Calculated properties

According to DFT (r2SCAN), Pt3Co2 (space group I4/mmm, No. 139) has a crystal density of 16.98 g cm⁻³, an energy above the convex hull of competing phases of 3 meV atom⁻¹, a cohesive energy per atom of 5.44 eV atom⁻¹ and a DOS at EF of 0.68 per eV per atom.

According to DFT (r2SCAN), InZn3Cu3 (space group I4mm, No. 107) has a crystal density of 8.47 g cm⁻³, an energy above the convex hull of competing phases of 83 meV atom⁻¹ and a DOS at EF of 0.18 per eV per atom.

At the DFT (r2SCAN) level, Zr7Ca2O16 (space group P1, No. 1) shows a crystal density of 5.28 g cm⁻³ and a cohesive energy per atom of 7.23 eV atom⁻¹.

According to DFT (r2SCAN), Fe2Ca11N10 (space group Cm, No. 8) has a crystal density of 2.87 g cm⁻³, an energy above the convex hull of competing phases of 39 meV atom⁻¹ and a cohesive energy per atom of 4.38 eV atom⁻¹.

According to DFT (r2SCAN), Pr3SrTe4 (space group Pm-3m, No. 221) has a crystal density of 6.27 g cm⁻³, an energy above the convex hull of competing phases of 26 meV atom⁻¹ and a DOS at EF of 0.50 per eV per atom.

According to DFT (r2SCAN), Nd2CaB15H2 (space group I4/mmm, No. 139) has a crystal density of 4.09 g cm⁻³, an energy above the convex hull of competing phases of 23 meV atom⁻¹ and a DOS at EF of 0.08 per eV per atom.

According to r2SCAN+U, Pt2NiZnO6 (space group Cmmm, No. 65) has a crystal density of 9.55 g cm⁻³ and an energy above the convex hull of competing phases of 51 meV atom⁻¹.

At the DFT (r2SCAN) level, Co5Pt4 (space group I4/mmm) shows a crystal density of 15.23 g cm⁻³, an energy above the convex hull of competing phases of 23 meV atom⁻¹, a cohesive energy per atom of 5.26 eV atom⁻¹ and a DOS at EF of 0.78 per eV per atom.

At the DFT (r2SCAN) level, Co2Y2C3 (space group P-4m2, No. 115) shows a crystal density of 5.71 g cm⁻³, an energy above the convex hull of competing phases of 231 meV atom⁻¹, a cohesive energy per atom of 5.94 eV atom⁻¹ and a DOS at EF of 0.41 per eV per atom.

According to DFT (r2SCAN), TaHfCP (space group Pm, No. 6) has a crystal density of 11.78 g cm⁻³, a cohesive energy per atom of 7.40 eV atom⁻¹ and a DOS at EF of 0.127 per eV per atom.

According to DFT (r2SCAN), Sc2H2S (space group P-3m1, No. 164) has a crystal density of 3.30 g cm⁻³, an energy above the convex hull of competing phases of -29 meV atom⁻¹ and a DOS at EF of 0.17 per eV per atom.

According to DFT (r2SCAN), Ba7ThB6O18 (space group R-3, No. 148) has a crystal density of 5.12 g cm⁻³, an energy above the convex hull of competing phases of 10 meV atom⁻¹ and a cohesive energy per atom of 6.49 eV atom⁻¹.

At the DFT (r2SCAN) level, Cu11Zn6GeSe3S15 (space group P31m) shows a crystal density of 4.64 g cm⁻³, a cohesive energy per atom of 3.49 eV atom⁻¹ and a DOS at EF of 0.504 per eV per atom.

According to r2SCAN+rVV10, Y3Te5 (space group Pmmm, No. 47) has a crystal density of 6.12 g cm⁻³, an energy above the convex hull of competing phases of 153 meV atom⁻¹, a cohesive energy per atom of 4.62 eV atom⁻¹ and a DOS at EF of 0.20 per eV per atom.

According to DFT (r2SCAN), NaCl-type VH has a crystal density of 5.69 g cm⁻³, an energy above the convex hull of competing phases of 84 meV atom⁻¹ and a DOS at EF of 0.84 per eV per atom. When VH (phase not stated) is measured, the density is 5.4 g/cm³.

At the DFT (r2SCAN) level, WSi12As6 (space group P-1) shows a crystal density of 3.92 g cm⁻³, an energy above the convex hull of competing phases of 340 meV atom⁻¹, a cohesive energy per atom of 4.06 eV atom⁻¹ and a DOS at EF of 0.21 per eV per atom.

At the r2SCAN+rVV10 level, PbTe (space group P6_3/mmc, No. 194) shows a crystal density of 8.09 g cm⁻³, an energy above the convex hull of competing phases of 14 meV atom⁻¹ and a cohesive energy per atom of 3.28 eV atom⁻¹. Experiment gives PbTe (Fm-3m) a density of 8.16 g/cm³ (given as specific gravity) and a cohesive energy of 465 kJ/mol (heats of formation).

At the DFT (r2SCAN) level, Hf4NiSi (space group P4/mcc) shows a crystal density of 12.16 g cm⁻³, an energy above the convex hull of competing phases of 40 meV atom⁻¹, a cohesive energy per atom of 6.32 eV atom⁻¹ and a DOS at EF of 0.73 per eV per atom.

According to r2SCAN+rVV10, AgBa2P (space group Fm-3m, No. 225) has a crystal density of 5.64 g cm⁻³ and a cohesive energy per atom of 3.58 eV atom⁻¹.

At the r2SCAN+rVV10 level, IrBeSbTe2 (space group Pca2_1, No. 29) shows a crystal density of 8.74 g cm⁻³, an energy above the convex hull of competing phases of 76 meV atom⁻¹ and a cohesive energy per atom of 4.26 eV atom⁻¹.

According to r2SCAN+rVV10, Sn2LiS4 (space group Fd-3m, No. 227) has a crystal density of 4.07 g cm⁻³, an energy above the convex hull of competing phases of 41 meV atom⁻¹, a cohesive energy per atom of 3.69 eV atom⁻¹ and a DOS at EF of 0.37 per eV per atom.

At the DFT (r2SCAN) level, NbTaLi2O4 (space group P-6m2, No. 187) shows a crystal density of 7.69 g cm⁻³, an energy above the convex hull of competing phases of 0 meV atom⁻¹ and a cohesive energy per atom of 6.19 eV atom⁻¹.

At the r2SCAN+rVV10 level, In2O (space group P-3m1, No. 164) shows a crystal density of 6.90 g cm⁻³, an energy above the convex hull of competing phases of 287 meV atom⁻¹, a cohesive energy per atom of 3.49 eV atom⁻¹ and a DOS at EF of 0.20 per eV per atom. Experimentally, In2O (phase not stated) has a density of 6.99 g/cm³.

According to DFT (r2SCAN), Pt2LaSr4 (space group C2/c, No. 15) has a crystal density of 5.86 g cm⁻³ and a cohesive energy per atom of 3.89 eV atom⁻¹.

At the DFT (r2SCAN) level, CuLi2H3 (space group Immm, No. 71) shows a crystal density of 2.68 g cm⁻³, an energy above the convex hull of competing phases of 124 meV atom⁻¹, a cohesive energy per atom of 2.53 eV atom⁻¹ and a DOS at EF of 0.12 per eV per atom.

According to DFT (r2SCAN), Al3Ga2SeI9 (space group P1, No. 1) has a crystal density of 3.65 g cm⁻³, an energy above the convex hull of competing phases of 21 meV atom⁻¹ and a cohesive energy per atom of 2.71 eV atom⁻¹.

At the DFT (r2SCAN) level, Ti2ZrB6 (space group P6/mmm, No. 191) shows a crystal density of 5.07 g cm⁻³, an energy above the convex hull of competing phases of 39 meV atom⁻¹, a cohesive energy per atom of 6.86 eV atom⁻¹ and a DOS at EF of 0.11 per eV per atom.

According to r2SCAN+rVV10, monoclinic TaTe2 (space group C2/m, No. 12) has a crystal density of 9.04 g cm⁻³, an energy above the convex hull of competing phases of -41 meV atom⁻¹, a cohesive energy per atom of 4.88 eV atom⁻¹ and a DOS at EF of 0.34 per eV per atom. When it is measured, the density is 9.4 g/cm³.

At the DFT (r2SCAN) level, SrGa2N2 (space group R-3m) shows a crystal density of 5.90 g cm⁻³, an energy above the convex hull of competing phases of 130 meV atom⁻¹ and a cohesive energy per atom of 3.99 eV atom⁻¹.

At the DFT (r2SCAN) level, Zr5ReOs4 (space group P4/m) shows a crystal density of 13.26 g cm⁻³, an energy above the convex hull of competing phases of 2 meV atom⁻¹, a cohesive energy per atom of 7.36 eV atom⁻¹ and a DOS at EF of 0.24 per eV per atom.

According to DFT (r2SCAN), HfSc3Si4O13N (space group C2/m, No. 12) has a crystal density of 4.21 g cm⁻³ and a cohesive energy per atom of 6.85 eV atom⁻¹.

According to DFT (r2SCAN), WRu6Ir (space group P-6m2) has a crystal density of 14.74 g cm⁻³, an energy above the convex hull of competing phases of 38 meV atom⁻¹, a cohesive energy per atom of 6.69 eV atom⁻¹ and a DOS at EF of 0.52 per eV per atom.